DFT results

Task: estimate the DFT-PBEsol result for W2Mo2Ge3Si5 (space group Pm) (remark: doubtful: the average over energy may be far from the value at the Fermi level itself, and can even change the other way).
Answer: density of states N(E) averaged over approximately EF ± 0.4 eV 0.169 states/eV per atom

Q: What does rev-vdW-DF2 give for trigonal WNbAl10 (space group P312, #149) (-2% uniaxial strain along [0001]) (remark: doubtful)?
A: The density of states N(E) averaged over approximately EF ± 0.4 eV is 0.297 states/eV per atom.

Q: What does DFT-PBEsol give for Sn5Si7 (space group Cm) (+1% biaxial strain in the (001) plane)?
A: The density of states N(E) averaged over approximately EF ± 0.4 eV is 0.097 states/eV per atom, the strain energy Es is 2.128 meV per atom and the direction-averaged in-plane stress σip (positive for tension) is 1.327 GPa.

Task: estimate the DFT-r2SCAN result for tetragonal RuWO5 (space group I4mm, #107).
Answer: density of states N(E) averaged over approximately EF ± 0.4 eV 0.390 states/eV per atom, degree of spin polarisation around EF -31.41 % and largest single-site spin moment (m_max) 0.740 μ_B

Task: estimate the DFT-PBE result for monoclinic ordered Sn0.5Ge0.25Si0.25 (space group Pm, #6) (+1.2% shear strain between [010] and [100]).
Answer: density of states N(E) averaged over approximately EF ± 0.4 eV 0.094 states/eV per atom, strain energy Es 0.406 meV per atom and τ 0.379 GPa

Task: estimate the RPBE result for tetragonal Ba2YTi3O8 (space group P4/mmm, #123).
Answer: density of states N(E) averaged over approximately EF ± 0.4 eV 0.321 states/eV per atom

Task: estimate the DFT-PBEsol result for hexagonal Mo2Ni3P (space group P6_3/mmc, #194) (-0.75% biaxial strain in the (10-10) plane).
Answer: density of states N(E) averaged over approximately EF ± 0.4 eV 0.834 states/eV per atom and strain energy Es 2.430 meV per atom

Q: What does DFT-r2SCAN give for hexagonal TaCo6Ge6 (space group P6/mmm, #191)?
A: The density of states N(E) averaged over approximately EF ± 0.4 eV is 0.586 states/eV per atom.

Q: What does DFT-PBEsol give for cubic Ti2Ni (space group Fd-3m, #227) (at 3 GPa) (remark: doubtful: the average over energy may be far from the value at the Fermi level itself, and can even change the other way)?
A: The density of states N(E) averaged over approximately EF ± 0.4 eV is 1.446 states/eV per atom.

Q: What does DFT (LDA) give for monoclinic MoTiSe3Te (space group P2_1/m, #11) (-0.5% uniaxial strain along [100])?
A: The density of states N(E) averaged over approximately EF ± 0.4 eV is 0.356 states/eV per atom, the strain energy Es is 0.195 meV per atom and the uniaxial stress σ (positive in tension) is -0.694 GPa.

Q: What does optB88-vdW give for orthorhombic Mo3ReS8 (space group Pmm2, #25) (+0.5% uniaxial strain along [100])?
A: The density of states N(E) averaged over approximately EF ± 0.4 eV is 0.245 states/eV per atom.

Task: estimate the rSCAN result for CdMn2O3 (space group C2/m) (spins alternating (010) planes) (remark: doubtful).
Answer: density of states N(E) averaged over approximately EF ± 0.4 eV 0.070 states/eV per atom

Q: What does DFT-PBE give for orthorhombic LaSb2 (space group Cmce, #64) (-2.4% biaxial strain in the (001) plane) (remark: doubtful)?
A: The density of states N(E) averaged over approximately EF ± 0.4 eV is 0.326 states/eV per atom.

Q: What does DFT-PBE give for SrPbNi4O6 (space group Cmmm)?
A: The density of states N(E) averaged over approximately EF ± 0.4 eV is 0.572 states/eV per atom, the degree of spin polarisation around EF is -24.72 % and the largest single-site spin moment (m_max) is 0.359 μ_B.

Task: estimate the vdW-DF-C09 result for trigonal Ir2AgCuAl12 (space group P3m1, #156) (at 5 GPa).
Answer: density of states N(E) averaged over approximately EF ± 0.4 eV 0.341 states/eV per atom

Q: What does PW91 give for hexagonal ZrCo6Ge6 (space group P6/mmm, #191) (+2.25% shear strain between [0001] and [1-100])?
A: The density of states N(E) averaged over approximately EF ± 0.4 eV is 0.758 states/eV per atom.

Task: estimate the DFT-r2SCAN result for Bi-I (remark: doubtful).
Answer: density of states N(E) averaged over approximately EF ± 0.4 eV 0.135 states/eV per atom

Q: What does PBE+D3(BJ) give for monoclinic ordered WSe0.25Te1.75 (space group Pm, #6) (+1.5% biaxial strain in the (001) plane)?
A: The density of states N(E) averaged over approximately EF ± 0.4 eV is 0.304 states/eV per atom, the strain energy Es is 5.518 meV per atom and the direction-averaged in-plane stress σip (positive for tension) is 2.458 GPa.

Q: What does DFT-PBE give for Fe3Pt2 (space group P4/mmm) (no spin)?
A: The density of states N(E) averaged over approximately EF ± 0.4 eV is 1.978 states/eV per atom and the E − EFM (reference started ferromagnetic) is 518.5 meV per Fe atom.

Task: estimate the DFT-PBE result for Co3Te4 (space group Fd-3m) (+1% biaxial strain in the (001) plane).
Answer: density of states N(E) averaged over approximately EF ± 0.4 eV 0.670 states/eV per atom, largest single-site spin moment (m_max) 0.001 μ_B and direction-averaged in-plane stress σip (positive for tension) 1.199 GPa

Task: estimate the DFT-PBEsol result for hexagonal Hf4AlN3 (space group P6_3/mmc, #194) (+1% biaxial strain in the (0001) plane).
Answer: density of states N(E) averaged over approximately EF ± 0.4 eV 0.237 states/eV per atom

Q: What does DFT-PBE give for Ti3AlB2 (space group P63/mmc)?
A: The density of states N(E) averaged over approximately EF ± 0.4 eV is 0.671 states/eV per atom.

Q: What does DFT-PBEsol give for cubic HgVAl4Se8 (space group F-43m, #216)?
A: The density of states N(E) averaged over approximately EF ± 0.4 eV is 0.250 states/eV per atom, the degree of spin polarisation around EF is 91.49 % and the largest single-site spin moment (m_max) is 2.430 μ_B.

Task: estimate the rev-vdW-DF2 result for orthorhombic AuCuSn2 (space group Imm2, #44) (+2% biaxial strain in the (010) plane, other dimensions held).
Answer: density of states N(E) averaged over approximately EF ± 0.4 eV 0.360 states/eV per atom

Q: What does DFT-PBEsol give for orthorhombic FeTe (space group Cmcm, #63)?
A: The density of states N(E) averaged over approximately EF ± 0.4 eV is 1.166 states/eV per atom and the largest single-site spin moment (m_max) is 0.667 μ_B.
Experiment gives FeTe (P4/nmm) an ordered moment of 2 μB (for Fe, approximate value, slight excess Fe, neutron diffraction).

Q: What does LDA (VWN) give for HfWN2 (space group C2/m)?
A: The density of states N(E) averaged over approximately EF ± 0.4 eV is 0.323 states/eV per atom.

Q: What does optB88-vdW give for monoclinic NiPS4 (space group C2/m, #12)?
A: The density of states N(E) averaged over approximately EF ± 0.4 eV is 0.471 states/eV per atom, the degree of spin polarisation around EF is 16.35 % and the largest single-site spin moment (m_max) is 0.272 μ_B.

Task: estimate the r2SCAN+SOC result for orthorhombic MoTaSi2 (space group Pmm2, #25) (at 2.5 GPa).
Answer: density of states N(E) averaged over approximately EF ± 0.4 eV 0.517 states/eV per atom

Task: estimate the DFT-PBE result for orthorhombic CuAl5 (space group Pmmn, #59).
Answer: density of states N(E) averaged over approximately EF ± 0.4 eV 0.396 states/eV per atom

Task: estimate the DFT-PBE result for hexagonal ScTaInC (space group P-6m2, #187) (P-6m2 order with 0% unlike pairs).
Answer: density of states N(E) averaged over approximately EF ± 0.4 eV 0.449 states/eV per atom and relative energy taking the P-6m2 atomic ordering with 33% unlike-species pairs as zero 87.72 meV per atom

Q: What does DFT-PBE give for tetragonal MoO2?
A: The density of states N(E) averaged over approximately EF ± 0.4 eV is 0.371 states/eV per atom.

Task: estimate the DFT (LDA) result for TaNb5N6 (space group P-6m2).
Answer: density of states N(E) averaged over approximately EF ± 0.4 eV 0.152 states/eV per atom